| formula | case | functional | remark | result |
|---|---|---|---|---|
| the reaction CH3OH* → CH3O* + H* on Rh(211) precovered with 1.7 (Cp) per nm² | 1.78 nm² cell | harmonic transition-state theory on optB88-vdW//rev-vdW-DF2 | the same calculation in rev-vdW-DF2 missed its lab check on clean surfaces' barriers; the search may have missed a lower arrangement of the layer; any barrier to entering the layer is left out | log10 of the reactive sticking coefficient at 300 °C, neglecting site blocking by the layer -0.9 |
| clean W(110) surface | band of the Mo-O stretch of O bonded to Mo and two W (mixed with the symmetric W-O stretch of O bonded to Mo and two W; one mode per cell) at the reacting site after the step MoO2Cl2 → MoO2Cl* + Cl*, 1.1 nm² cell | r2SCAN+rVV10 | the product may have lower forms | average bond length for the stretching mode 1.947 Å; bond-parallel Cartesian force constant k_∥ between the two bonded atoms 12.0 eV/Å²; assigned motion's contribution to the vibrational band 71 % |